First-principles data

We ran DFT-PBE on Nb3SnPb2O9 (space group P4/mmm) and found that its ΔHf is -2.0 eV per atom.

We ran DFT-PBE on ordered Si0.25Ge0.75O2 (space group C2) (biaxial ε∥ = -1.6%, (010) plane) and found that its longest Si bond length in the first coordination shell is 1.634 Å and its out-of-plane strain ε⊥ for the (010) orientation is 0.730 %.